First-principles data

## atomic H adsorbed on fluorinated bixbyite In2O3(111), with 10.1 F per nm², coverage of 0.56 nm⁻²
r2SCAN+rVV10 results
remark: a self-trapped state could be lower; the gap nearly closes, so it's sensitive to the cell and method; one of several forms of this termination
nonlocal dispersion contribution to the adsorption energy: -0.04 eV
ΔZPE_ads: 0.32 eV
highest adsorbate harmonic frequency: 3285 cm-1

## gas-phase reaction Rh(allyl)(cod) → Rh(allyl) + cod, cod: 1,5-cyclooctadiene
a collision-limit estimate on ωB97M-V//PBE0-D3(BJ) results
remark: not checked against measurements
log10 k_∞ (s⁻¹), upper bound, 200 °C: -10.4
log10 k_∞ (s⁻¹), upper bound, 300 °C: -5.1
log10 k_∞ (s⁻¹), upper bound, 400 °C: -1.4

## gas-phase reaction Al(C2H5)Cl2 → Al(C2H5)Cl + Cl
ωB97M(2)//PBE0-D3(BJ) results
remark: not checked against measurements
Δ_rH(298 K): 496.2 kJ mol⁻¹

## InGaZnO4 (space group P2/m), Al on Zn's site next to Li on Zn's site, with its cations ordered, in its lowest form at each charge
HSEsol results
remark: not checked against measurements
relaxation volume ΔV_rel of the 0 charge state: -7.6 Å^3
formation energy sensitivity to equibiaxial tensile strain in the (001) plane for the defect with charge 0, ∂E_form/∂ε: 64 meV/%
∂E_form/∂ε for [100] uniaxial loading with free lateral relaxation, tensile strain positive, charge 0: 23 meV/%

## (benzene)(1,3-cyclohexadiene)ruthenium adsorbed on bare α-MoO3(010), non-dissociative adsorption, θ = 0.77 nm⁻²
HSE06-D3//r2SCAN+rVV10 results
remark: not checked against measurements; the program warned about an electronic state; the gap nearly closes, so it's sensitive to the cell and method
E_ads (negative for stable adsorption): -1.13 eV

## PtSiZr (space group Pnma, orthorhombic), r²SCAN geometry, b < a < c setting
LAK results
average Fermi velocity: 3.52 ×10⁵ m/s

## gaseous Sn(CH2Ph)Cl3⁻, doublet, anion of: (benzyl)trichlorotin
ωB97X-D3(BJ) results
minimum Hirshfeld spin population on any Cl atom: 0.07
max. Hirshfeld spin on any one Cl atom: 0.18

## CW2 (space group P-31m, trigonal), interstitial molybdenum (Mo_{i})
optB86b-vdW on r2SCAN geometries results
remark: not checked against measurements
solution energy of Mo relative to bulk Mo: 5.62 eV

## gaseous Zn(OH)(dmap)⁻, doublet, anion of: (1-dimethylamino-2-propoxo)(hydroxo)zinc
ωB97X-D3(BJ) results
remark: the ion is at best metastable
Hirshfeld charge of the zinc atom: 0.04 e
Hirshfeld charge on the OH ligand: -0.45 e
Hirshfeld charge on the 1-dimethylamino-2-propoxo ligand: -0.59 e
Hirshfeld spin population ρ_spin(Zn): 0.77
Hirshfeld N_α − N_β for the hydroxo ligand: 0.09
Hirshfeld spin population on the 1-dimethylamino-2-propoxo ligand: 0.14

## CH2NH* → CH2* + NH* on Hf/N-terminated HfN(100)
optB88-vdW//rev-vdW-DF2 results
remark: the same calculation in rev-vdW-DF2 missed its lab check; the program warned about an electronic state
reaction barrier measured from the adsorbed reactant: 1.22 eV
apparent activation energy relative to the gas-phase reactant: -0.92 eV

## OZn, phosphorus substitutional on oxygen (P_{O}), charge 0, spin 1/2, about C1 symmetry, nucleus: O with 4 Zn at 1.97 to 1.99 Å, 3.29 Å from the atom with the most spin
hybrid DFT (HSE06) results
p contribution to the site's PAW-sphere spin magnetisation: 0.032 electrons

## monoclinic HfO2(-111) hydroxylated to 2.3 bridged and 2.3 terminal OH groups/nm², C atom (bonded to 2 H, C and Ru) of intact adsorbed (2,4-dimethylpentadienyl)(ethylcyclopentadienyl)ruthenium, surface coverage 0.76 nm⁻²
r2SCAN on r2SCAN+rVV10 geometries results
C Bader charge (ground state): -0.13 e
final-state Bader charge of C, including the core-hole charge: -1.20 e
adsorbate's uptake of Bader electrons in response to core ionisation (overstates the charge transfer): 0.09

## AuGaZr (space group P-6m2, hexagonal), crystal structure from r2SCAN
LAK results
average Fermi velocity: 4.11 ×10⁵ m/s

## the gas-phase dissociative ionization e⁻ + Ir(OAc)3 → Ir(OAc)2 + OAc⁺ (rearranged) + 2 e⁻
PBE0-D3(BJ)//ωB97X-D3(BJ) results
remark: not checked against measurements
thermodynamic threshold energy at 0 K: 11.14 eV

## Cl substituting for Al at the Σ9 (221)[1-10] symmetric tilt grain boundary in CsCl-type NiAl, 1.35 solute atoms per nm²
DFT (r2SCAN) results
remark: a lower structure may exist
minimum Cl-Ni distance: 2.18 Å
minimum Cl-Al distance: 2.59 Å
Bader charge q_B of the Cl impurity: -0.75 e
expansion normal to the boundary relative to the clean boundary: 0.06 Å

## the reaction COOH* → CO* + OH* on Ru(0001)
RPBE//rev-vdW-DF2 results
reaction barrier measured from the adsorbed reactant: 0.43 eV

## aqueous cleavage of the Si-Si bond of Si(BH3⁻)(SiH3)(OH)-SiH3 (a cluster model of silicon with boron) by water, microsolvated by 3 additional waters, in pure water, direct adduct-free channel
PBE0-D3(BJ)/SMD//B3LYP-D4 results
remark: this method missed its lab check; in ωB97M-V/SMD it lies below a neighboring minimum, so is no barrier from that side
Gibbs free energy change from the isolated reactants to the second transition state (involving 2 H transfers) at 25 °C: 83.7 kJ mol⁻¹

## gaseous Pb(OH), name: hydroxolead
r2SCAN-D4//ωB97X-D3(BJ) results
remark: not checked against measurements
first vertical ionization energy: 7.15 eV
AIE: 7.06 eV
EA (vertical): 0.76 eV
adiabatic electron affinity (EA_a): 0.88 eV
vertical electron detachment energy of the anion: 0.91 eV

## 4H-CSi, defect pair of a boron substitutional on silicon and a missing silicon atom (B_{Si}–v_{Si}), in the energetically most favorable arrangement on its migration route
hybrid DFT (HSE06) results
remark: a rival form or path lies close; the supercell may bias an open shell's anisotropy; not checked against measurements
P_min (q = 0), lowest principal value of the elastic dipole tensor P_ij (P > 0 for expansion): -36.8 eV
intermediate principal elastic dipole component, charge 0 (sign convention: positive = expansive): -15.6 eV
largest principal value of the elastic dipole tensor in charge state 0 (positive for lattice expansion): -7.4 eV

## β-Si3N4(0001) (NH2: 6.0 nm⁻², NH: 6.0 nm⁻²), band of the O-C stretch of CH3 bonded to O (one mode per cell) at the reacting site after the step N-H* + Hf(MeCp)2Me(OMe) → N-Hf(MeCp)2(OMe)* + CH4, simulation cell of 1.5 nm²
r2SCAN+rVV10 results
remark: such values missed their lab check in r2SCAN+rVV10; the product may have lower forms
harmonic frequency: 1141 cm-1
harmonic wavenumber after deuteration (H → D): 1154 cm-1

## a-In–Ga–Zn–O with cation ratio In:Ga:Zn = 1:3:2, Zn atom (bonded to 5 O; 3.18 Å from the defect) at interstitial H (charge -1; as H on metal; nearest metals In at 1.8 Å, Zn at 2.0 Å, In at 2.8 Å, Ga at 2.9 Å and Zn at 3.2 Å)
LAK on r2SCAN geometries results
remark: such values missed their lab check; a learned potential made the glass; usually not the lowest form at this charge
⁶⁷Zn quadrupolar coupling constant C_Q: -22.5 MHz

## bare W(110), surface W atom (bonded to 10 W, and to Zn of the adsorbate; level with the adsorbate-free surface's top heavy atom; one of 3 alike) beside reacted ZnEt2 (split into C2H5Zn (on W) and C2H5 (on W)), coverage 0.88 per nm²
r2SCAN ΔSCF on r2SCAN+rVV10 geometries results
remark: its lab check passed, but had no case like this; other products may be lower
W 4f7/2 core-level binding energy (CLBE, Fermi-level reference, aligned to one measured peak): 31.08 eV
W 4f7/2 relative binding energy (substrate line set to zero): -0.32 eV
ΔBE_initial(W 4f7/2) vs. substrate peak: -0.22 eV
relaxation contribution to the W 4f7/2 chemical shift with respect to the substrate peak: -0.10 eV

## the product complex of the gas-phase ligand exchange RhCl(CO)2 + Si2H6 → RhH(CO)2 + SiH3SiH2Cl, singlet
ωB97X-D3(BJ) results
Si–Cl distance (bond formed in the reaction): 2.08 Å
bond order (Mayer) of the Si–Cl bond formed on going from reactants to products: 1.06

## oxygen vacancy in amorphous Ga–Zn–O (Ga:Zn = 2:1), site average
HSE06 + transition-state theory with r2SCAN prefactors results
remark: a learned potential made the glass; not checked against measurements; in r2SCAN it would probably ionise first at most sites; a larger cell would probably lower r2SCAN's barrier at some sites
log₁₀ Γ_v (Γ_v in s⁻¹), minimum-barrier vacancy hop, charge 0, T = 100 °C: -10.6
log₁₀ Γ_v (Γ_v in s⁻¹), minimum-barrier vacancy hop, charge 0, T = 250 °C: -3.6
log₁₀ Γ_v (Γ_v in s⁻¹), minimum-barrier vacancy hop, charge 0, T = 400 °C: 0.3